Computed values

r2SCAN+rVV10 gives MoSn2S2Se4 (P3m1) (at 3 GPa) an optical reflectivity at a wavelength of 589 nm of 29.03 %, a real refractive index (589 nm) of 3.208, a k (589 nm) of 0.611, a real refractive index (193 nm) of 2.187 and a k (193 nm) of 2.344. GGA-PBEsol gives MoRh8 (I4/mmm) an electronic density of states near the Fermi level (within about 0.2 eV) of 0.999 states/eV per atom. r2SCAN-L gives Ga₂Ir₄Sr₄SiGe (I4mm) (remark: doubtful: it includes the strain energy of another functional's geometry) a ΔE_f of -0.64 eV per atom. LAK predicts that Ga₄In₃P₆As (Cm) ((100) plane strained biaxially by -0.75%) has a calculated VBM–CBM gap of 1.95 eV.